{"formula": "CaCu2Si2", "sg": "I4/mmm", "case": "no spin", "xc": "r2SCAN", "theoretical density [g/cm³]": 4.62, "cohesive energy [eV per atom]": 4.27, "total density of states (TDOS) at EF [per eV per atom]": 0.29}
{"formula": "MgCoGa2", "sg": "Cmcm", "xc": "r2SCAN", "theoretical energy band gap [eV]": 0.00}
{"formula": "orthorhombic Lu₂AlSi₂", "sg": "Immm, No. 71", "xc": "PBE", "theoretical energy band gap [eV]": 0.00}
{"formula": "hexagonal K₂RuTaO₆", "sg": "P6₃/mmc, No. 194", "xc": "r2SCAN", "cell volume per atom [Å³/atom]": 12.9}
{"formula": "orthorhombic AlCrF₅", "sg": "Immm, No. 71", "xc": "r²SCAN+U+rVV10", "theoretical minimum direct band gap [eV]": 1.57}
{"formula": "trigonal Sr₂Bi₂Ni₃O₁₂", "sg": "P312, No. 149", "xc": "r2SCAN", "net spin moment [Bohr magnetons per atom]": 0.00}
{"formula": "BaMnSb2", "sg": "Imm2", "xc": "r2SCAN", "net spin moment [Bohr magnetons per atom]": 0.00}
{"formula": "rhombohedral Cu₃ZnAsO₈", "sg": "R3̄m, No. 166", "xc": "r2SCAN", "largest atomic magnetic moment [μB]": 0.98, "volume magnetization μ0M [T]": 0.00, "absolute spin polarisation at the Fermi level [%]": 0.0, "magnetic energy difference ΔE = E_other − EFM (lowest-energy other order) [meV per magnetic atom]": -4.2}
{"formula": "orthorhombic CePtIn₂", "sg": "Cmcm, No. 63", "xc": "r2SCAN", "cell volume per atom [Å³/atom]": 23.3}
{"formula": "cubic NbCo", "sg": "Pm3̄m, No. 221", "xc": "r2SCAN", "formation energy from the elements [eV per atom]": -0.13}
{"formula": "cubic Ho₃WN₄", "sg": "Pm3̄m, No. 221", "xc": "r2SCAN", "remark": "4f moments left out", "net spin moment [Bohr magnetons per atom]": 0.00}
{"formula": "orthorhombic MnCrS₂", "sg": "Pnnm, No. 58", "xc": "r2SCAN", "theoretical density [g/cm³]": 4.22, "energy above the convex hull of competing phases [meV per atom]": 58, "cohesive energy [eV per atom]": 4.12}
{"formula": "orthorhombic Ga₂ZrF₆", "sg": "Pnnm, No. 58", "xc": "PBE", "net spin moment [Bohr magnetons per atom]": 0.00}
{"formula": "RbLi2YF6", "sg": "Pmc21", "xc": "r2SCAN", "cell volume per atom [Å³/atom]": 13.4}
{"formula": "hexagonal Hg₃AsS₄Cl", "sg": "P6₃mc, No. 186", "xc": "HSE06", "theoretical minimum direct band gap [eV]": 2.73}
{"formula": "tetragonal Lu₂Hf₂O₇", "sg": "P4̄m2, No. 115", "expt.": "Lu2Hf2O7 (defect-fluorite, Fm-3m): density 9.95 g/cm³", "xc": "r²SCAN+rVV10", "theoretical density [g/cm³]": 10.06, "cohesive energy [eV per atom]": 7.58}